According to a mean-field microkinetic model on RPBE//rev-vdW-DF2 (worse than guessing on published processes), Mo thermal ALD on Mo(110) with Mo(CH₂CHCHCH₂)₃ as the precursor and O₂ as the co-reactant (doses: 10 Pa for 2 s then 100 Pa for 10 s, with 5 s purges) (remark: this model missed its lab check; depends on steps whose barriers are unknown; the precursor already loosens a ligand as it lands; the model has no sink for the precursor's carbon, so any that stays limits growth; saturation is unsure, as dense layers rebuild the surface) has a lower limit of the ALD temperature window (scanned from 50 to 400 °C) of 350 °C. At the a mean-field microkinetic model on optB88-vdW//rev-vdW-DF2 (worse than guessing on published processes) level, thermal TiSi₂ ALD (first pulse: TiF₄, second pulse: SiH₂I₂, substrate: Si-terminated TiSi₂(111), Strukturbericht C54) (doses: 10 Pa for 2 s then 100 Pa for 10 s, with 5 s purges) (remark: this model missed its lab check; some by-products' volatility is assumed; saturation is unsure, as dense layers rebuild the surface) shows a lower limit of the ALD temperature window (scanned from 50 to 400 °C) of 175 °C and an atomic layer deposition window, upper temperature (scanned 50–400 °C) of 225 °C. According to a mean-field microkinetic model on RPBE//rev-vdW-DF2 (worse than guessing on published processes), thermal ALD of Ru on Ru(10-15) from Ru(acac)3, then O2, then H2 (doses: 10 Pa for 2 s then 100 Pa for 10 s then 100 Pa for 10 s, with 5 s purges, acac: acetylacetonate) (remark: this model missed its lab check; every site acts as a step edge in the model; the precursor already loosens a ligand as it lands; the model has no sink for the precursor's carbon, so any that stays limits growth) has a lower limit of the ALD temperature window (scanned from 50 to 400 °C) of 175 °C. According to a mean-field microkinetic model on rev-vdW-DF2 (worse than guessing on published processes), Ni₂Si growth by thermal ALD from successive pulses of Ni(CH₂CHCH₂)₂, SiHCl₃ and H₂ on a δ-Ni₂Si(100) substrate with Ni termination (cell axes b < a < c) (doses: 10 Pa for 2 s then 100 Pa for 10 s then 100 Pa for 10 s, with 5 s purges) (remark: this model missed its lab check; growth from the precursor alone may be false; the precursor already loosens a ligand as it lands; the model has no sink for the precursor's carbon, so any that stays limits growth; rests on which adsorbates are assumed to crowd each other; the precursor may go on decomposing, so the real window may end far lower; the film may be impure) has a lower limit of the ALD temperature window (scanned from 50 to 400 °C) of 100 °C. At the a mean-field microkinetic model on rev-vdW-DF2 (worse than guessing on published processes) level, three-step thermal Rh ALD on Rh(111) (cyclopentadienylbis(ethylene)rhodium(I), then O₂, then H₂) (doses: 10 Pa for 2 s then 100 Pa for 10 s then 100 Pa for 10 s, with 5 s purges) (remark: this model missed its lab check; the model has no sink for the precursor's carbon, so any that stays limits growth; the precursor may go on decomposing, so the real window may end far lower; the film may be impure) shows a lower limit of the ALD temperature window (scanned from 50 to 400 °C) of 100 °C. At the a mean-field microkinetic model on rev-vdW-DF2 (worse than guessing on published processes) level, thermal ALD of Ir on Ir(111) from Ir(MeCp)(chd), then N2O (doses: 10 Pa for 2 s then 100 Pa for 10 s, with 5 s purges, chd: 1,3-cyclohexadiene) (remark: this model missed its lab check; the model has no sink for the precursor's carbon, so any that stays limits growth; rests on which adsorbates are assumed to crowd each other; the precursor may go on decomposing, so the real window may end far lower; the film may be impure) shows a lower limit of the ALD temperature window (scanned from 50 to 400 °C) of 300 °C. According to a mean-field microkinetic model on rev-vdW-DF2 (worse than guessing on published processes), thermal ALD of RhSi on Si-terminated MnP-type RhSi(011) (axes b < a < c) from [RhCl(CO)2]2, then Si2H6 (doses: 10 Pa for 2 s then 100 Pa for 10 s, with 5 s purges) (remark: this model missed its lab check; growth from the precursor alone may be false; the model has no sink for the precursor's carbon, so any that stays limits growth; some by-products' volatility is assumed; saturation is unsure, as dense layers rebuild the surface; rests on which adsorbates are assumed to crowd each other; a dose's limit may be the assumed depth at some temperatures) has a lower limit of the ALD temperature window (scanned from 50 to 400 °C) of 225 °C. According to a mean-field microkinetic model on r2SCAN+rVV10//rev-vdW-DF2 (worse than guessing on published processes), thermal MoSi₂ ALD (MoF₅ → SiH₄) on the Si-terminated (101̄1) face of hexagonal-phase MoSi₂ (doses: 10 Pa for 2 s then 100 Pa for 10 s, with 5 s purges) (remark: this model missed its lab check; some by-products' volatility is assumed; saturation is unsure, as dense layers rebuild the surface; a dose's limit may be the assumed depth at some temperatures; near this end, the outcome rests on a by-product's vapour pressure, which is very unsure) has a lower limit of the ALD temperature window (scanned from 50 to 400 °C) of 200 °C. According to a mean-field microkinetic model on rev-vdW-DF2 (worse than guessing on published processes), the thermal ALD process for NiSi₂ with Ni(CO)₄ as the first precursor and SiH₃N(CH₃)₂ as the second reactant on Si-terminated NiSi₂(111) (doses: 10 Pa for 2 s then 100 Pa for 10 s, with 5 s purges) (remark: this model missed its lab check; growth from the precursor alone may be false; the model has no sink for the precursor's carbon, so any that stays limits growth; rests on which adsorbates are assumed to crowd each other) has a lower limit of the ALD temperature window (scanned from 50 to 400 °C) of 200 °C. At the a mean-field microkinetic model on rev-vdW-DF2 (worse than guessing on published processes) level, thermal ALD of RuSi on Ru/Si-terminated CsCl-type RuSi(110) from Ru(Me-amd)2(CO)2, then SiHCl3, then H2 (doses: 10 Pa for 2 s then 100 Pa for 10 s then 100 Pa for 10 s, with 5 s purges, Me-amd: N,N'-dimethylacetamidinate) (remark: this model missed its lab check; growth from the precursor alone may be false; the model has no sink for the precursor's carbon, so any that stays limits growth; some by-products' volatility is assumed; saturation is unsure, as dense layers rebuild the surface; the precursor may go on decomposing, so the real window may end far lower; the film may be impure; a dose's limit may be the assumed depth at some temperatures) shows a lower limit of the ALD temperature window (scanned from 50 to 400 °C) of 350 °C. According to a mean-field microkinetic model on RPBE//rev-vdW-DF2 (worse than guessing on published processes), the thermal ALD process for NbSi₂ with NbCl₅ as the first precursor and SiH₃N(CH₃)₂ as the second reactant on Si-terminated NbSi₂(101̄2) (doses: 10 Pa for 2 s then 100 Pa for 10 s, with 5 s purges) (remark: this model missed its lab check; some by-products' volatility is assumed; saturation is unsure, as dense layers rebuild the surface; a dose's limit may be the assumed depth at some temperatures) has a lower limit of the ALD temperature window (scanned from 50 to 400 °C) of 300 °C and an atomic layer deposition window, upper temperature (scanned 50–400 °C) of 400 °C. At the a mean-field microkinetic model on r2SCAN+rVV10//rev-vdW-DF2 (worse than guessing on published processes) level, thermal ALD of NiAl on Al/Ni-terminated NiAl(110) from Ni(iPr-dad)2, then Al(N(CH3)2)3, then H2 (doses: 10 Pa for 2 s then 100 Pa for 10 s then 100 Pa for 10 s, with 5 s purges, iPr-dad: 1,4-diisopropyl-1,4-diazabutadiene) (remark: this model missed its lab check; the model has no sink for the precursor's carbon, so any that stays limits growth) shows a lower limit of the ALD temperature window (scanned from 50 to 400 °C) of 400 °C. According to a mean-field microkinetic model on rev-vdW-DF2 (worse than guessing on published processes), NiCl₂/SiH₄/H₂ thermal ALD of NiSi (dosed in that order) on Ni/Si-terminated NiSi(111) (doses: 10 Pa for 2 s then 100 Pa for 10 s then 100 Pa for 10 s, with 5 s purges) (remark: this model missed its lab check; growth from the precursor alone may be false; some by-products' volatility is assumed; rests on which adsorbates are assumed to crowd each other; the precursor would condense; the film may be impure; by-products leave only because the model's crowding weakens their binding; a dose's limit may be the assumed depth at some temperatures; near this end, growth may be false, as a reactant would probably just condense) has a lower limit of the ALD temperature window (scanned from 50 to 400 °C) of 200 °C and an atomic layer deposition window, upper temperature (scanned 50–400 °C) of 225 °C.